Simulation summary

compound & system & theory & remark & result \\
\hline
silicon-rich a-SiN:H ([H] = 13 at.%, cell composition Si$_{52}$N$_{56}$H$_{16}$) & reaction Si-N + HCl → Si-Cl + H-N of one molecule with one Si-N bond, at one 1.76 Å bond picked for a low product, with the attacked Si bonded to 1 H, 2 N and 1 Si, and the leaving N to 3 Si at angles of 119° and 125° to the bond & r2SCAN+rVV10 & this method missed its lab check on reaction energies; the glass is a bond-switching model & reaction energy (from the free gas and the empty glass, negative if favourable) -0.97 eV \\
the reaction CCCH2O* → CCCHO* + H* on Ir(100) & - & optB88-vdW//rev-vdW-DF2 & not checked against measurements & reaction energy (each species adsorbed separately) -0.30 eV \\
otherwise bare GaAs(110) & reaction C2H5* + H* → C2H6(g) (recombinative desorption) at two bonded surface atoms (Ga-C2H5 and As-H), 1.35 nm² cell & RPBE//r2SCAN+rVV10 & not checked against measurements & reaction energy (to the separated products) -0.77 eV; reaction energy (to the adsorbed products, before desorption) -0.58 eV; desorption energy of the gaseous product -0.19 eV \\
OH/H$_2$O-terminated GaN(0001) (3:1 ratio, one ligand on every top Ga) & etch step *Ga + *OH + HBr(g) → *Ga-Br + H2O(g) (HBr turning OH into H2O), 1.05 nm² cell & HSE06-D3(BJ)//r2SCAN+rVV10 & not checked against measurements; the polar slab has an unscreened field; the surface is metastable, as it has a lower form & reaction energy (from the separated reactants to the separated products, at the best site found) -0.85 eV \\
*CH$_2$C(CH)CH$_2$ → *CH$_2$C(C)CH$_2$ + *H on NiAl(100) (Al-terminated) & - & optB88-vdW//rev-vdW-DF2 & not checked against measurements & reaction energy (each species adsorbed separately) 0.37 eV \\
WO$_3$ in non-crystalline form & reaction W-O + NH3 → W-NH2 + H-O of one molecule with one W-O bond, at one 1.7 Å bond picked as typical, with the attacked W bonded to 5 O, and the leaving O to 1 W & PBE0-D3(BJ) on r2SCAN+rVV10 geometries & the same calculation in r2SCAN+rVV10 missed its lab check on reaction energies; a learned potential made the glass; its cells are open ones, with large voids; the search is unsure in glasses with a metal; the attacked bond doesn't fully break & reaction energy (from the free gas and the empty glass, negative if favourable) -0.23 eV \\
otherwise H-covered Ge(111) & reaction I* + H* → HI(g) (recombinative desorption) at two neighbouring top atoms (Ge-I and Ge-H), 1.25 nm² cell & RPBE//r2SCAN+rVV10 & not checked against measurements & reaction energy (to the separated products) 1.87 eV \\
reaction Hf(N(CH3)2)2(NH2)(Cp)* + H* → Hf(N(CH3)2)(NH2)(Cp)* + HN(CH3)2* on Hf/N-terminated HfN(100) & - & optB88-vdW//rev-vdW-DF2 & this method puts whole depositions too far uphill & reaction energy (each species adsorbed separately) 0.41 eV \\